Simulation summary

Q: What does transition-state theory on r2SCAN+rVV10 (no better than guessing on published processes) give for the initial uptake of MoOF4 with no inhibitor on clean Mo(110) vs. hydroxylated m-ZrO2(-111) with 4.5 bridging OH/nm² (under 10 Pa of precursor) (remark: this method missed its lab check on sticking probabilities; first steps on ideal surfaces, not a film's selectivity; this approach missed its lab check on selectivity; uptake on Mo(110) may be too high; uptake on ZrO2 may be too high)?
A: The decadic logarithm of the uptake rate ratio r(Mo(110))/r(ZrO2) at 250 °C is 0.0, the decadic logarithm of the uptake rate ratio r(Mo(110))/r(ZrO2) at 400 °C is 0.0 and the decadic logarithm of the uptake rate ratio r(Mo(110))/r(ZrO2) at 550 °C is 0.0.

Q: What does GGA-PBEsol give for Ag3 cluster adsorbed on clean AlN(10-10) (most stable structure located, not reacted with the substrate) (remark: the same calculation in r2SCAN+rVV10 missed its lab check)?
A: The Eb/n relative to isolated adatoms (positive = attractive) is 0.66 eV, the binding energy of one atom to the rest of the adsorbed cluster, relative to an isolated adatom (positive if bound) is 0.61 eV, the energy per atom relative to the bulk metal is 0.85 eV and the Eb = (E_slab + n E_atom − E_cluster/slab)/n is 2.24 eV.

Q: What does harmonic transition-state theory on optB88-vdW//rev-vdW-DF2 give for the SiH3SiH2SiH2* → SiH2SiH2* + SiH3* step on the Si-terminated PtSi(011) surface, indexed with b < a < c (remark: the same calculation in rev-vdW-DF2 missed its lab check on barriers)?
A: The log10 k_fwd (s⁻¹) at 200 °C is 6.0, the log10 k_fwd (s⁻¹) at 300 °C is 7.1, the log10 k_fwd (s⁻¹) at 400 °C is 7.8 and the log10 of the reverse reaction rate per site in s⁻¹ at unit coverages and 300 °C is -3.7.

Task: estimate the PBEsol ΔSCF on r2SCAN+rVV10 geometries result for an F atom (in a molecule with no bond to the surface; bonded to Cl) of intact adsorbed ClF3 on amorphous SiO2 with 4.1 OH per nm² (coverage 0.69 per nm²) (remark: not checked against measurements; one small patch, and a learned potential made the glass; the surface is metastable, as it has a lower form; less sure, as electrons probably drifted into a level that the hole pulls down).
Answer: F 1s core-level binding energy shift ΔEB referenced to F in the 1.61 Å F–Cl bond of the free ClF3 molecule -1.70 eV

Task: estimate the B2GP-PLYP-D3(BJ)//ωB97X-D3(BJ) result for the loss of F⁻ from BeF2 on gas-phase electron attachment to leave neutral BeF (remark: not checked against measurements).
Answer: thermodynamic threshold (T = 0 K) 3.73 eV

Task: estimate the PBEsol ΔSCF on r2SCAN+rVV10 geometries result for a C atom (bonded to O and 2 C, and to Ge of the surface) of intact adsorbed acetylacetone (enol) on clean Ge(100)-p(2×2) with buckled dimers (at a coverage of 0.78/nm²).
Answer: C 1s XPS binding energy referred to the vacuum level of the surface before adsorption and calibrated to a single measured peak 290.38 eV

Q: What does r²SCAN give for the magnesium oxide MgO (space group Fm-3m) (shear plane (001), shear direction [110], remaining stresses zero)?
A: The true (Cauchy) shear stress when sheared by 21% is 25.1 GPa, the true (Cauchy) shear stress when sheared by 24.5% is 25.6 GPa, the true (Cauchy) shear stress when sheared by 26.2% is 25.3 GPa and the true (Cauchy) shear stress when sheared by 28% is 24.5 GPa.

Q: What does PBE0-D3(BJ)//ωB97X-D3(BJ) give for the gas-phase reaction HfCp2Cl2 + SiH3NHSiH3 → Hf(N(SiH3)2)CpCl2 + CpH (second reactant: a molecular model of an imide bridge; surface modeled: silicon nitride) (remark: not checked against measurements)?
A: The heat of reaction ΔH at 298 K is 51.2 kJ/mol.

Q: What does r2SCAN+rVV10 on rescaled r2SCAN geometries give for O trapped at a vacancy of Al in NbAl3 (space group I4/mmm) (the lowest of the inequivalent Al sites, O next to 4 Al and 1 Nb, including the vacancy's formation, O taken from O2 gas, removed Al referred to the pure element) (remark: not checked against measurements)?
A: The solution energy without ZPE correction is 0.22 eV and the E_sol incl. r2SCAN ZPE is 0.24 eV.

Q: What does LAK on r2SCAN geometries give for a Ga atom (bonded to 4 O at 1.81 to 1.89 Å) in amorphous InGaZnO4 (cooled at 270 K/ps) (defect-free, quenched sample 3) (remark: such values missed their lab check; a learned potential made the glass)?
A: The C_Q(⁷¹Ga) is 14.8 MHz.

Task: estimate the HSE06 on r2SCAN geometries result for an In atom (bonded to 6 O; 2.89 Å from the defect) at interstitial H (charge -1; as a hydroxyl; nearest metals Zn at 2.5 Å, Ga at 2.9 Å, In at 2.9 Å, Ga at 2.9 Å and In at 3.0 Å) in amorphous oxide with a metal composition of In:Ga:Zn = 3:1:2 (remark: such values missed their lab check, which had only other elements; a learned potential made the glass; it may ionize in a larger cell; metals trap two of the electrons, and in HSE06 such forms are almost never as stable as charge +1).
Answer: ¹¹⁵In NQCC (C_Q) -121 MHz

Q: What does r²SCAN give for polar orthorhombic (Pca21) HfO2 with Eu on 6.25% of the cation sites and compensating vacancies on 1.56% of the O sites (zero stress, one Hf30Eu2O63 special quasirandom structure (SQS)) (remark: not checked against measurements)?
A: The average high-frequency dielectric constant ε∞ is 4.66.